Calculated properties

NbP (I4₁md) ((001) plane strained biaxially by -0.8%) was studied in PBEsol, where its atomic volume equals 15.4 Å³/atom.
VMnNiSn (F-43m) (at 16 gigapascals) was studied in MACE-MPA-0 (machine-learned potential), where its atomic volume equals 12.7 Å³/atom.
Li₂TaSbO₆ (R3) was studied in PBE, where its calculated band gap equals 3.01 eV.
IrPtSi2 (Pmn21) (on the lattice of IrNiSi2) was studied in SCAN, where its average DOS within approximately ±0.2 eV of the Fermi level equals 0.117 states/eV per atom.
Mn₄Ni₃Pd (Im-3m) (at 4 gigapascals) was studied in CHGNet 0.3.0 (machine-learned potential), where its atomic volume equals 12.8 Å³/atom.
YScTa₂O₈ (P2) (under uniaxial strain of +2% in the [010] direction, other dimensions fixed) was studied in MACE-MPA-0 (machine-learned potential), where its E_strain equals 3.023 meV/atom and its longitudinal stress in uniaxial tension (+) or compression (−) equals 3.839 GPa.
Within PBEsol0, α-GeTe (R3m) (at 1.5 gigapascals) is found to have a calculated minimum direct band gap of 1.178 eV.
Within AM05, beta-tridymite SiO₂ (P6₃/mmc) ((0001) plane strained biaxially by -1.2%) (remark: doubtful) is found to have a hole eff. mass (directional harmonic avg.) of 1.387 m₀.